First-principles data

Bi4O5Br2 (space group P2_1, no. 4) was studied in r2SCAN, where its gap slope with pressure equals -25.9 meV/GPa, its computed gap slope with log volume equals 0.90 eV, its computed least direct gap slope with log volume equals 0.00 eV and its hydrostatic bulk modulus equals 34.8 GPa.
Within r2SCAN, Co2S3 (space group Pbcn) is found to have a gap slope with pressure of -4.5 meV/GPa, a computed gap slope with log volume of 0.67 eV, a computed least direct gap slope with log volume of 0.49 eV and a hydrostatic bulk modulus of 148 GPa.
Mg3Fe4V6O24 (space group P-1, no. 2) was studied in r2SCAN+U, where its gap slope with pressure equals 10.5 meV/GPa, its computed gap slope with log volume equals -0.99 eV, its computed least direct gap slope with log volume equals -1.04 eV, its log moment slope with log volume equals 0.05 and its hydrostatic bulk modulus equals 93.8 GPa.
Within r2SCAN+U, BiCr3(BO3)4 (space group R32) is found to have a gap slope with pressure of 14.3 meV/GPa, a computed gap slope with log volume of -2.57 eV, a log moment slope with log volume of 0.15 and a hydrostatic bulk modulus of 179 GPa.
Bi2SnF8 (space group C2/m, no. 12) was studied in r2SCAN, where its gap slope with pressure equals 7.3 meV/GPa, its computed gap slope with log volume equals -0.56 eV and its hydrostatic bulk modulus equals 77.1 GPa.
Within r2SCAN+U, K2SrNi(NO2)6 (space group Fm-3, no. 202) is found to have a gap slope with pressure of -76.3 meV/GPa, a computed gap slope with log volume of 2.90 eV, a computed least direct gap slope with log volume of 2.76 eV, a log moment slope with log volume of -0.09 and a hydrostatic bulk modulus of 38.1 GPa.
Within r2SCAN, SrLaScO4 (space group I4mm, no. 107) is found to have a gap slope with pressure of -0.4 meV/GPa, a computed gap slope with log volume of 0.06 eV, a computed least direct gap slope with log volume of 0.31 eV and a hydrostatic bulk modulus of 138 GPa.
Within r2SCAN, WMoO6 (space group Amm2, no. 38) is found to have a gap slope with pressure of -32.8 meV/GPa, a computed gap slope with log volume of 4.02 eV, a computed least direct gap slope with log volume of 4.59 eV and a hydrostatic bulk modulus of 123 GPa.
Within r2SCAN+rVV10, C10H16Cl4N6Pd (space group P-1) is found to have a gap slope with pressure of -157 meV/GPa, a computed gap slope with log volume of 2.29 eV, a computed least direct gap slope with log volume of 1.64 eV and a hydrostatic bulk modulus of 14.6 GPa.
Within r2SCAN+rVV10, C12H14CoN4O5Se2 (space group P-1) is found to have a gap slope with pressure of -22.6 meV/GPa, a computed gap slope with log volume of 0.35 eV, a computed least direct gap slope with log volume of 0.26 eV, a log moment slope with log volume of -0.03 and a hydrostatic bulk modulus of 15.4 GPa.
Ca2FeSbO6 (space group I4/m, no. 87) was studied in r2SCAN+U, where its gap slope with pressure equals 0.4 meV/GPa, its computed gap slope with log volume equals -0.07 eV, its computed least direct gap slope with log volume equals -1.43 eV, its log moment slope with log volume equals 0.00 and its hydrostatic bulk modulus equals 169 GPa.
PtTe2F (space group C2/m, no. 12) was studied in r2SCAN+rVV10, where its gap slope with pressure equals -138 meV/GPa, its computed gap slope with log volume equals 4.25 eV, its computed least direct gap slope with log volume equals 5.88 eV and its hydrostatic bulk modulus equals 30.9 GPa.
CrWMoO6 (space group P-31c, no. 163) was studied in r2SCAN+U, where its gap slope with pressure equals -19.6 meV/GPa, its computed gap slope with log volume equals 3.75 eV, its computed least direct gap slope with log volume equals 3.55 eV, its log moment slope with log volume equals 0.11 and its hydrostatic bulk modulus equals 191 GPa.
C13H9CdNO4 (space group C2/c) was studied in r2SCAN+rVV10, where its gap slope with pressure equals -82.7 meV/GPa, its computed gap slope with log volume equals 0.95 eV, its computed least direct gap slope with log volume equals 0.77 eV and its hydrostatic bulk modulus equals 11.4 GPa.
Within r2SCAN, CaAs2O6 (space group P-31m, no. 162) is found to have a gap slope with pressure of 56.7 meV/GPa, a computed gap slope with log volume of -6.91 eV, a computed least direct gap slope with log volume of -7.36 eV and a hydrostatic bulk modulus of 122 GPa.
Within r2SCAN, BaMnP2S8 (space group P-3, no. 147) is found to have a gap slope with pressure of -3.3 meV/GPa, a computed gap slope with log volume of 0.11 eV, a computed least direct gap slope with log volume of -0.60 eV, a log moment slope with log volume of 0.68 and a hydrostatic bulk modulus of 34.7 GPa.